Simulation summary

We ran hybrid DFT (HSE06) on a Be-for-Ga substitution neighboring a Ga vacancy in wurtzite gallium nitride (P63mc) (net spin 2 μB at charge -2 and 1 μB at charge -3) (remark: the pair isn't bound at some charges; such values missed their lab check) and found that its relaxation energy (charge -2, from the geometry of charge -3) is 0.54 eV, its Huang Rhys factor (charge -2, from the geometry of charge -3) is 13, its effective phonon energy (charge -2, along the -2/-3 configuration coordinate) is 36 meV, its relaxation energy (charge -3, from the geometry of charge -2) is 0.64 eV, its Huang Rhys factor (charge -3, from the geometry of charge -2) is 14 and its effective phonon energy (charge -3, along the -2/-3 configuration coordinate) is 40 meV.
We ran DFT (r2SCAN) on a Pd-for-Zr substitution in monoclinic zirconium dioxide (P21/c) (net spin 1 μB at charge -1 and 0 μB at charge -2, in a metastable form at charge -1) (remark: such values missed their lab check) and found that its relaxation energy (charge -1, from the geometry of charge -2) is 0.83 eV, its Huang Rhys factor (charge -1, from the geometry of charge -2) is 39, its effective phonon energy (charge -1, along the -1/-2 configuration coordinate) is 16 meV, its relaxation energy (charge -2, from the geometry of charge -1) is 1.47 eV, its Huang Rhys factor (charge -2, from the geometry of charge -1) is 58 and its effective phonon energy (charge -2, along the -1/-2 configuration coordinate) is 22 meV.
When a S-for-C substitution neighboring the H interstitial in 4H-silicon carbide (on the quasi-cubic site of C, net spin 0 μB at charge +3 and 1 μB at charge +2) is calculated with hybrid DFT (HSE06) (remark: a lower electronic state was found; it has rearranged away from the named sites; one charge is never the lowest (negative U); the pair isn't bound at some charges; from an extrapolated curve; such values missed their lab check), the relaxation energy (charge +2, from the geometry of charge +3) is 1.00 eV.
When a Ca substitutional in diamond cubic silicon (Fd-3m) is calculated with DD-RSH-CAM (remark: a charge may not be stable; not converged with the cell's size; unreliable, as a larger cell changes the relaxation energy greatly), the relaxation energy (hole capture at charge -1) is 0.20 eV and the mean phonon energy (hole capture at charge -1) is 28 meV.